Simulation summary

Crystal; Case; Theory; Remark; Result
elementary step Al(CH3CH(CH2)CH3)3Cl* → Al(CH3CH(CH2)CH3)2Cl* + CH3CH(CH2)CH3* over the Al-terminated (10-11) surface of Ni2Al3; -; optB88-vdW//rev-vdW-DF2; this method puts whole depositions too far uphill; reaction energy with each species adsorbed separately -0.84 eV
bond-breaking step COOH* → CO* + OH* on the Al/Cu-terminated (101) slab of θ-CuAl2; -; rev-vdW-DF2; not checked against measurements; reaction energy with each species adsorbed separately -0.45 eV
reaction TiCpCl3* + H* → TiCl3* + CpH* on Si/Ti-terminated C54-TiSi2(131) (axes a < b < c); -; optB88-vdW//rev-vdW-DF2; this method puts whole depositions too far uphill; reaction energy with each species adsorbed separately -0.72 eV
elementary step CHCHCCHCHCHC* + * → CCHCHCHC* + C2H2* on Pt(111); -; rev-vdW-DF2; not checked against measurements; reaction energy with each species adsorbed separately -0.02 eV
reaction Hf(CH3O)(MeCp)2(NH2)* → Hf(CH3O)(MeCp)2(NH)* + H* on Hf/N-terminated HfN(100); -; r²SCAN+rVV10//rev-vdW-DF2; this method puts whole depositions too far uphill; reaction energy with each species adsorbed separately -0.18 eV
the reaction HCHO* → HCO* + H* on Mo(110) precovered with 2.3 (EtCp) per nm²; 1.75 nm² cell; RPBE//rev-vdW-DF2; not checked against measurements; reaction energy with each species adsorbed separately -0.11 eV
elementary step CH3CH(CH3)NC(CH2)NCH(CH3)CH3* → CH3CH(CH3)NC(CH)NCH(CH3)CH3* + H* at the Co/Si-terminated (110) surface of CoSi2; -; optB88-vdW//rev-vdW-DF2; not checked against measurements; reaction energy with each species adsorbed separately -0.05 eV
dissociation of adsorbed cyclo[C(CH2CH3)CH2CH2CH2CH] into cyclo[C(CH2CH3)CH2CH2CHCH]* and H* on Ir(100); -; RPBE//rev-vdW-DF2; not checked against measurements; reaction energy with each species adsorbed separately -0.28 eV
surface decomposition of CH3NHCH2CH2N(CH3)CH3* to CH3N(CH3)CH2CH2NCH3* + H* on the Al termination of NiAl(100); -; optB88-vdW//rev-vdW-DF2; not checked against measurements; reaction energy with each species adsorbed separately -0.81 eV
reaction Zr(CH3)2Cp2* + H* → Zr(CH3)Cp2* + CH4* on Al-terminated D023-ZrAl3(110); -; rev-vdW-DF2; this method puts whole depositions too far uphill; reaction energy with each species adsorbed separately -0.92 eV
α-cristobalite SiO2(101) surface with 4.9 single silanol groups/nm²; "reaction O-Si(SiCl3)Cl2* + H2O → O-SiCl2(OH)* + SiHCl3 (co-reactant's ligand exchange; following O-H* + Si2Cl6 → O-Si(SiCl3)Cl2* + HCl; the grafted Si is bonded to one O of the surface; SiCl3 = trichlorosilyl), slab area 1.63 nm² per cell"; rev-vdW-DF2//r²SCAN+rVV10; "not checked against measurements; other bonds change too"; "energy of reaction ΔE_r (reactants and products both separated) -0.72 eV; energy of the adsorbed products relative to the separated reactants, prior to desorption -1.19 eV; energy required to desorb the gaseous product 0.47 eV"
otherwise clean GaN(10-10) surface; "reaction Al(CH3)2* + H* → AlCH3* + CH4(g) (elimination from an adsorbed fragment; the group's CH3 leaves with the other site's H) at two bonded surface atoms (Ga-H and N-Al(CH3)2), periodic surface cell, 1.32 nm²"; rev-vdW-DF2//r²SCAN+rVV10; "not checked against measurements; the initial surface has a lower form; the surface rearranged as it relaxed"; "ΔE to the non-interacting products (reaction energy) 0.74 eV; energy of reaction to the adsorbed products (desorption not included) 0.53 eV"
RhH(CO)4* → Rh(CO)4* + H* on Rh(111) precovered with 6.0 CO/nm²; cell cross-section 1.01 nm^2; optB88-vdW//rev-vdW-DF2; "this method puts whole depositions too far uphill; a ligand is bound by another atom than usual; an adsorbed state may be short-lived; it may split as it lands; the layer rearranges into a higher form than its reference, and a lower one may exist"; reaction energy with each species adsorbed separately -0.74 eV
CH3N* → CH3* + N* on the Ni/Si-terminated NiSi(010) surface (lattice parameters b < a < c); -; RPBE//rev-vdW-DF2; not checked against measurements; reaction energy with each species adsorbed separately -0.34 eV
Si(111) with every top Si atom bearing a single H; "etch step (*Si)SiI3 + I(g) → *Si• + SiI4(g) (I• breaking the last Si-Si back bond; once the site has reacted with 2 HI), 1.15 nm^2 surface supercell"; RPBE//r²SCAN+rVV10; "not checked against measurements; other bonds change too; without the halogen atom's spin-orbit coupling"; reaction energy at infinite separation of both reactants and products -2.53 eV
the reaction Ta(CH3)(NH)Cl2* → Ta(NH)Cl2* + CH3* on N-terminated ε-TaN(10-11); -; r²SCAN+rVV10//rev-vdW-DF2; this method puts whole depositions too far uphill; reaction energy with each species adsorbed separately -0.57 eV
the reaction H2* + F* → HF* + H* on Si-terminated ZrSi2(021) (axes c < a < b); -; rev-vdW-DF2; not checked against measurements; reaction energy with each species adsorbed separately 0.62 eV
reaction Sc(N(CH3)2)3* + H* → Sc(N(CH3)2)2* + HN(CH3)2* on Sc/Si-terminated ScSi(010) (axes c < a < b); -; optB88-vdW//rev-vdW-DF2; this method puts whole depositions too far uphill; reaction energy with each species adsorbed separately 1.28 eV
silicon-rich amorphous SiN:H containing 13 at.% hydrogen (modeled as Si52N56H16); reaction Si-H + HBr → Si-Br + H2 of one molecule with one Si-H bond, single site chosen for low TS energy, bond length: 1.48 Å, attacked Si coordination: 1 H + 3 N, leaving H coordination: 1 Si; r²SCAN on r²SCAN+rVV10 geometries; "the same calculation in r2SCAN+rVV10 missed its lab check on reaction energies; the glass is a bond-switching model"; reaction energy E_rxn (w.r.t. the isolated molecule and bare glass, by-product outgassed, negative if downhill) -0.41 eV
step SiH2I2* → SiHI2* + H* on I-precovered CsCl-type RuSi(110) (Ru/Si termination, 5.1 I nm⁻²); cell cross-section 0.97 nm^2; RPBE//rev-vdW-DF2; "not checked against measurements; the layer rearranges into a higher form than its reference, and a lower one may exist"; reaction energy with each species adsorbed separately 0.28 eV
bare InAs(110); "etch step (*As)2(*AsF)InF → the surface without it + InF(g) (InF leaving; once the site has reacted with 1 F2), 1.57 nm² cell"; HSE06-D3(BJ)//r²SCAN+rVV10; "not checked against measurements; it's only for a move to another site"; ΔE_rxn before desorption of the products 0.93 eV
(100)-oriented β-ZrF4 surface; ligand transfer F* + SiBr4 → Br* + SiFBr3, which hands Br to a top Zr atom (originally bonded to 6 F), 1.54 nm^2 surface supercell; HSE06-D3(BJ)//r²SCAN+rVV10; "not checked against measurements; the product has a lower form"; "reaction energy at infinite separation of both reactants and products 0.08 eV; energy change on desorption of the gaseous product 0.77 eV"
otherwise H-covered diamond(110); "reaction BH2* → BH* + H* (decomposition of an adsorbed fragment; the group's H moves to a surface C atom that is bonded to its site) at two bonded surface atoms (C-BH2 and bare C), slab area 1.07 nm² per cell"; r²SCAN+rVV10; "not checked against measurements; other bonds change too; the surface rearranged as it relaxed"; ΔE_rxn (product minus reactant energy) 0.21 eV
amorphous Si4O5N2 network; reaction Si-O + H2 → Si-H + H-O of one molecule with one Si-O bond, at a typical Si–O–Si linkage of 124°, breaking bond 1.62 Å, target Si bonded to 3 O and 1 N, leaving O to 2 Si; r²SCAN on r²SCAN+rVV10 geometries; "the same calculation in r2SCAN+rVV10 missed its lab check on reaction energies; a learned potential made the glass; the attacked bond doesn't fully break"; E(product) − E(empty glass) − E(free molecule) 2.13 eV